Computed values

Task: estimate the LDA result for the (11-20) facet of Y2SnC (P6_3/mmc) (3.6 Å film).
Answer: calculated band gap 0.00 eV

Q: What does HSE06 give for the (100) facet of PdAg5 (Cmmm) (4.0 Å film)?
A: The calculated band gap is 0.00 eV.

Q: What does r2SCAN+SOC give for Ti4W (P2_1/m)?
A: The calculated band gap is 0.00 eV.

Q: What does PBEsol give for a (110) film of IrCoCuAl (about 8 Å thick, with Ni for the outermost Al)?
A: The calculated band gap is 0.00 eV.